Computed values

When AuSi₂N₃ [Cmc2₁] is calculated with r2SCAN (remark: doubtful), the harmonic average of the effective mass of holes over crystal directions is 1.516 mₑ.
We ran GLLB-SC on ordered Mg₀.₆Zn₀.₄O [C2/m] (remark: doubtful) and found that its harmonic average of the effective mass of holes over crystal directions is 1.103 mₑ.
We ran GLLB-SC on BaZn₂F₆ [P3̄m1] (remark: doubtful) and found that its harmonic average of the effective mass of holes over crystal directions is 5.659 mₑ.
When ordered Al₀.₇₅In₀.₂₅N [Cm] (+1.5% axial strain along [010] at fixed cross-section) is calculated with mBJ (remark: doubtful), the harmonic average of the effective mass of holes over crystal directions is 1.432 mₑ.
We ran LDA on ordered ScGa₀.₅Al₀.₅O₃ [R3] ((0001) biaxial strain, ε∥ = +3%, ε⊥ = 0) (remark: doubtful) and found that its harmonic average of the effective mass of holes over crystal directions is 1.116 mₑ.
We ran r2SCAN on cubic perovskite YAlO₃ [Pm3̄m] and found that its harmonic average of the effective mass of holes over crystal directions is 0.756 mₑ, its polycrystalline shear modulus in the Voigt-Reuss-Hill approximation is 154.5 GPa, its polycrystalline Young's modulus (Hill) is 376.1 GPa, its C11 is 409.0 GPa and its C12 is 128.1 GPa.
When HfTiO4 [C2/m] (+3% uniaxial strain along [010], other dimensions held) is calculated with PBEsol (remark: doubtful), the harmonic average of the effective mass of holes over crystal directions is 1.862 mₑ.
When ordered Hf₀.₂₅Ti₀.₇₅O₂ [C2/m] (uniaxially strained by -1.5% along [001]) is calculated with GFN1-xTB (tight binding), the harmonic average of the effective mass of holes over crystal directions is 0.793 mₑ, the strain-induced change in total energy is 0.852 meV per atom and the uniaxial stress (+ tensile, − compressive) is -1.833 GPa.
When ordered Mg₀.₂Zn₀.₈Se₀.₂Te₀.₈ [Imm2] (uniaxially strained by +2.4% along [001]) is calculated with PBE, the harmonic average of the effective mass of holes over crystal directions is 0.222 mₑ, the strain-induced change in total energy is 1.924 meV per atom and the uniaxial stress (+ tensile, − compressive) is 0.924 GPa.
When ordered GaP₀.₇₅As₀.₂₅ [Amm2] is calculated with PBEsol, the harmonic average of the effective mass of holes over crystal directions is 0.153 mₑ.
When YScAlN₃ [Pm] is calculated with PBE, the harmonic average of the effective mass of holes over crystal directions is 0.756 mₑ.
We ran LDA on SnC [P6₃mc] (ε_biax = +3% in the (0001) plane) and found that its harmonic average of the effective mass of holes over crystal directions is 0.176 mₑ.
We ran PBE on ordered Hf₀.₇₅Zr₀.₂₅O₂ [I4̄2m] (ε_biax = +1.2% in the (100) plane) (remark: doubtful) and found that its harmonic average of the effective mass of holes over crystal directions is 1.332 mₑ.
We ran PBE+D3 on ordered CuGa₀.₅Al₀.₅O₂ [P2/m] (remark: doubtful) and found that its harmonic average of the effective mass of holes over crystal directions is 1.122 mₑ.
When a sheet of ordered CdS₀.₅Se₀.₅ is calculated with PBE (remark: doubtful: the gap is so narrow that the bands may be inverted), the harmonic average of the effective mass of holes over crystal directions is 0.257 mₑ.
We ran PBEsol on Pb2ZrTiO6 [P4mm] and found that its harmonic average of the effective mass of holes over crystal directions is 0.515 mₑ.
When TiO₂ [Fm3̄m] (in the unit cell of ZrO₂) is calculated with LDA, the harmonic average of the effective mass of holes over crystal directions is 0.571 mₑ. Experiment gives unstrained TiO2 (anatase, I41/amd) a hole mass of 0.8 m_e.
When Pb2HfTiO6 [I4mm] (-2% biaxial strain in the (100) plane) is calculated with RPBE, the harmonic average of the effective mass of holes over crystal directions is 0.502 mₑ.
We ran GLLB-SC on a sheet of Sn3S4Se2 (+1% biaxial strain in its plane) and found that its harmonic average of the effective mass of holes over crystal directions is 0.526 mₑ.
When PbSnZr₂O₆ [P4/mmm] is calculated with PBEsol (remark: doubtful), the harmonic average of the effective mass of holes over crystal directions is 0.425 mₑ.
When KLaO₂ [R3̄m] is calculated with PBEsol+D3(BJ), the harmonic average of the effective mass of holes over crystal directions is 1.538 mₑ.
When ordered In₀.₅Al₀.₅Sb [P3m1] is calculated with r2SCAN, the harmonic average of the effective mass of holes over crystal directions is 0.141 mₑ.
We ran rev-vdW-DF2 on MgPb₂O₃ [P4mm] and found that its harmonic average of the effective mass of holes over crystal directions is 1.820 mₑ.
We ran mBJ on Ag₆SiCrO₈ [R3] (remark: doubtful) and found that its harmonic average of the effective mass of holes over crystal directions is 4.088 mₑ.